one-shot HSE06 on r²SCAN+rVV10 orbitals and geometries run on Pca2_1 Hf0.5Zr0.5O2 (001) slab in vacuum (2 cation layers), [001] polar axis, Hf and Zr on alternating atomic planes, H2O adsorbed on both surfaces at 2 per 26 Å² each (remark: not checked against measurements) finished: energy of the parent bulk crystal relative to the bulk monoclinic (P21/c) phase = 66.7 meV per cation
r²SCAN on r²SCAN+rVV10 geometries run on Pca2_1 HfO2 (011) slab in vacuum (8 cation layers), polar axis along c, 1×2 cell, F⁻ adsorption on the positive face and F-for-O substitution on the negative face, 1 of each per 74 Å² cell (remark: not checked against measurements) finished: energy of the parent bulk crystal relative to the bulk monoclinic (P21/c) phase = 61.7 meV per cation, vacuum level difference between the polar faces (positive minus negative) = -0.39 eV
r²SCAN+rVV10 run on Pca2_1 ZrO2 (001) slab in vacuum (6 cation layers), c as polar axis, both surfaces NH-substituted (1 NH for 1 O per 27 Å² on each), P+ and P− faces as cut (remark: not checked against measurements) finished: energy of the parent bulk crystal relative to the bulk monoclinic (P21/c) phase = 34.8 meV per cation